{"compound": "one Ne atom on free-standing monolayer 1H-MoS2 with two S vacancies, one in each face and as close as they can be", "system": "at the transition state for passing through", "method": "r2SCAN+rVV10", "remark": "bonds of the sheet break open", "perpendicular distance to the sheet mid-plane [Å]": 0.00, "lateral separation from the defect centre [Å]": 0.15, "net Bader charge of neon [e]": -0.09, "shortest distance between the guest Ne and the Mo atoms of the sheet [Å]": 2.23, "enlargement of the opening, measured as the mean in-plane movement of the guest's nearest neighbours away from it [Å]": 0.63, "maximum displacement of the membrane atoms [Å]": 0.69}